Simulation summary

Crystal & Symmetry & Case & Theory & Remark & ΔE$_{sub}$ [eV] \\
\hline
Zr2TiSn2Se10 & P3m1 & Sb substituting for Sn (site 1 of 2), 1 in 6 & PET-OMat-S+D3(BJ) (machine-learned potential) & - & 0.71 \\
AlH3 & Cmcm & Zn substituting for Al (site 1 of 2), 1 in 18 & HSE06 & doubtful: it includes the strain energy of another functional's geometry & 3.33 \\
Ca2Ta2O7 & Fd-3m & P substituting for O (next to 2 Ta), 1 in 28 & LDA & doubtful: it includes the strain energy of another functional's geometry & 8.69 \\
AuSrF$_4$ & I4/mcm, No. 140 & F-site Cl (Cl$_{F}$), on 1 of 16 sublattice sites & r2SCAN & - & 1.89 \\
AmSb (americium antimonide) & R$\bar{3}$m, No. 166 & Am-site Y (Y$_{Am}$), on 1 of 14 sublattice sites & r2SCAN & doubtful: it includes the strain energy of another functional's geometry & -0.76 \\
Cu$_2$Yb & P6$_3$/mmc, No. 194 & Cu-site Mn (Mn$_{Cu}$) (site 1 of 2), on 1 of 24 sublattice sites & r2SCAN & doubtful & 0.46 \\
CuHg2BSe4 & I-4 & Zn substituting for B, 1 in 5 & r2SCAN+D4 & - & -0.95 \\
β-GaS & P63/mmc & Fe substituting for Ga, 1 in 16 & r2SCAN+rVV10 & - & 1.73 \\